formula  system  method  remark  core-level Hf 4f7/2 binding-energy shift (relative to the substrate's own line) [eV]  final-state (screening) part of the Hf 4f7/2 shift (relative to the substrate's own line) [eV]
hydroxylated (-111) face of monoclinic-phase HfO2 bearing 2.3 terminal and 2.3 bridging OH groups per square nanometer  surface Hf atom (bonded to 6 O, and to C of the adsorbate; 1.6 Å below the adsorbate-free surface's top heavy atom) beside intact adsorbed RuCp2, coverage 0.76 per nm²  r²SCAN ΔSCF on r²SCAN+rVV10 geometries  its lab check passed, but had no case like this; less sure, as electrons probably drifted into a level that the hole pulls down; less sure for a transition metal in a compound  0.21  -0.03